Calculated properties

With transition-state theory on rev-vdW-DF2//r2SCAN+rVV10, we obtain for the reaction Hf(NMe2)4 → Hf(NMe2)3* + NMe2* (Hf(NMe2)4 = tetrakis(dimethylamido)hafnium) at a full inhibitor layer of CF3C2H4SH (bound by CF3C2H4SH → C3H4SF3* + ½ H2; 6.1 per nm²), less one molecule per cell, on bare W(110) (1.48 nm² cell, gas at 10 Pa) (remark: not checked against measurements; a surface atom is drawn up, over an unknown barrier; from a constrained structure, not a true saddle; the reference layer relaxed to a lower form; with estimated vibrations) a log k (base 10, k in s⁻¹) for the surface reaction from the adsorbed state at 250 °C of -42.6.
With transition-state theory on HSE06-D3(BJ)//r2SCAN+rVV10, we obtain for the reaction O-[C6H15Si]* + Ru(EtCp)2 → O-Ru(EtCp)* + [C6H15Si]EtCp (Ru(EtCp)2 = bis(ethylcyclopentadienyl)ruthenium) at a full inhibitor layer of (tert-butyl)(dimethylamino)dimethylsilane (bound by SiMe2(tBu)(NMe2) + H* → SiC6H15* + C2H7N; 2.1 per nm²), less one molecule per cell, on amorphous SiO$_{2}$ with 4.1 OH per 100 Å² of surface (A = 1.45 nm², P = 10 Pa) (remark: not checked against measurements; from a constrained structure, not a true saddle; one patch of a glass that a learned potential made; the slab has a lower form; with estimated vibrations) a log k (base 10, k in s⁻¹) for the surface reaction from the adsorbed state at 250 °C of -41.0.
Calculations on the reaction O-H* + HfCp(OMe)3 → O-Hf(OMe)3* + CpH (HfCp(OMe)3 = (cyclopentadienyl)trimethoxohafnium) at a full inhibitor layer of (dimethylamino)trimethylsilane (bound by SiMe3(NMe2) + H* → SiC3H9* + C2H7N; 2.5 per nm²) on amorphous HfO$_{2}$ with 6.7 OH per 100 Å² of surface (A = 1.19 nm², P = 10 Pa) with transition-state theory on ωB97M-V//r2SCAN+rVV10 (remark: not checked against measurements; one patch of a glass that a learned potential made; with estimated vibrations) yield a log k (base 10, k in s⁻¹) for the surface reaction from the adsorbed state at 250 °C of -11.8.
With transition-state theory on rev-vdW-DF2//r2SCAN+rVV10, we obtain for the reaction HfCp2Me2 → HfC11H13* + CH3* (HfCp2Me2 = bis(cyclopentadienyl)dimethylhafnium) at a full inhibitor layer of aniline (bound by aniline → C6H6N* + ½ H2; 5.4 per nm²), less one molecule per cell, on bare copper(111) (A = 1.48 nm², P = 10 Pa) (remark: not checked against measurements; a surface atom is drawn up, over an unknown barrier; from a constrained structure, not a true saddle; with estimated vibrations) a log k (base 10, k in s⁻¹) for the surface reaction from the adsorbed state at 250 °C of -31.8.
With transition-state theory on rev-vdW-DF2//r2SCAN+rVV10, we obtain for the reaction [C6H6N]* + MoO2Cl2 → Cl* + [C6H6N]MoO2Cl* at a full inhibitor layer of aniline (bound by aniline → C6H6N* + ½ H2; 4.0 per nm²) on Ru(0001) surface covered by a quarter monolayer of oxygen on hcp sites in a (2×2) pattern (A = 1.76 nm², P = 10 Pa) (remark: not checked against measurements; from a constrained structure, not a true saddle; with estimated vibrations) a log k (base 10, k in s⁻¹) for the surface reaction from the adsorbed state at 400 °C of 1.3.
Calculations on the reaction Ge-H* + RuCp2 → Ge-Ru(C5H5)* + CpH (RuCp2 = bis(cyclopentadienyl)ruthenium) on H-covered Si$_{0.5}$Ge$_{0.5}$(100)-(2×1) in which both atoms of every dimer carry one H each (A = 1.22 nm², P = 10 Pa) with transition-state theory on rev-vdW-DF2//r2SCAN+rVV10 (remark: this method missed its lab check on sticking probabilities; one random arrangement of the alloy; with estimated vibrations) yield a log k (base 10, k in s⁻¹) for the surface reaction from the adsorbed state at 250 °C of -2.6.
With transition-state theory on optB88-vdW//r2SCAN+rVV10, we obtain for the reaction MoCl5 → MoCl4* + Cl* at a full inhibitor layer of benzenethiol (bound by PhSH → C6H5S* + ½ H2; 2.0 per nm²), less one molecule per cell, on bare molybdenum(110) (A = 1.54 nm², P = 10 Pa) (remark: not checked against measurements; its electronic state is in doubt; with estimated vibrations) a log k (base 10, k in s⁻¹) for the surface reaction from the adsorbed state at 400 °C of 12.4.
Calculations on the reaction [C6H5O3P]H* + Ru(EtCp)2 → [C6H5O3P]Ru(EtCp)* + EtCpH (Ru(EtCp)2 = bis(ethylcyclopentadienyl)ruthenium) at a full inhibitor layer of phenylphosphonic acid (bound by PhPO3H2 → PC6H6O3* + ½ H2; 4.5 per nm²) on clean (100) surface of TiN (A = 1.78 nm², P = 10 Pa) with transition-state theory on optB88-vdW//r2SCAN+rVV10 (remark: not checked against measurements; from a constrained structure, not a true saddle; its electronic state is in doubt; with estimated vibrations) yield a log k (base 10, k in s⁻¹) for the surface reaction from the adsorbed state at 250 °C of -54.8.